Calculated properties

Zr5Mo (P4/mmm), (110) surface, 4.7 Å film | MACE-MPA-0 (machine-learned potential) | E_surf 1.40 J m⁻²
Zr3Ta2AlC2 (P3m1), (11-20) surface, 6.3 Å film | HSE06 (remark: doubtful: it includes the strain energy of another functional's geometry) | E_surf 2.41 J m⁻²
CaSr8 (I4/mmm), (101) facet, 10.6 Å thin film | HSE06 (remark: doubtful: it includes the strain energy of another functional's geometry) | E_surf 0.40 J m⁻²
SnCdS2 (P63mc), (11-20) facet, 9.9 Å thin film | PBEsol | E_surf 0.21 J m⁻²
Au3LaGe (Cm), (010) facet, 6.5 Å thin film | PET-OMat-S (machine-learned potential) | E_surf 0.77 J m⁻²
HgLiRbF6 (P312), (11-20) facet, 8.1 Å thin film | PBEsol (remark: doubtful: the reference from which the result counts may be unsound) | E_surf 0.16 J m⁻²
BiSrO2Cl (P21/m), (010) facet, 6.3 Å thin film | LDA (remark: doubtful: it includes the strain energy of another functional's geometry) | E_surf 0.66 J m⁻²
ordered AgIn0.5Ga0.5Te2 (I-42m), (100) facet, 12.5 Å thin film | PET-OMat-S (machine-learned potential) | E_surf 0.38 J m⁻²
Hf2CuGe (P21/m), (010) surface, 5.6 Å film | HSE06 (remark: doubtful: it includes the strain energy of another functional's geometry) | E_surf 1.98 J m⁻²
Bi2Y2Ba2S (I4/mmm), (100) facet, 7.7 Å thin film | HSE06 (remark: doubtful: it includes the strain energy of another functional's geometry) | E_surf 0.56 J m⁻²
ZnPtSr2 (P21/m), (100) facet, 11.5 Å thin film | r²SCAN+SOC | E_surf 0.56 J m⁻²
Ru2TaGe (I4/mmm), (100) facet, 8.3 Å thin film | r²SCAN+SOC | E_surf 2.42 J m⁻²